crystal, symmetry, method, result
Ta₂WS₂Se₄, "Cm, no. 8", DFT (PBEsol), density of states within about 0.2 eV of the Fermi level 0.227 states/eV per atom
ordered In₀.₂₅Ga₀.₇₅As₀.₇₅Sb₀.₂₅, "Pm, no. 6", PET-OMat-S (machine-learned potential), volume 27 Å³/atom
Cd5ZnSeS3Te2, Cm, PET-MAD-S 1.6+D3(BJ) (machine-learned potential), transverse speed of sound in a polycrystal 1.744 km/s; elastic Debye temperature 193.9 K
GaHg₂AgS₄, "I4̄2m, no. 121", PET-OMat-S (machine-learned potential), elastic constant C44 25.04 GPa; Poisson's ratio (Hill average) 0.351; longitudinal speed of sound in a polycrystal 3.596 km/s; transverse speed of sound in a polycrystal 1.725 km/s; elastic Debye temperature 198.8 K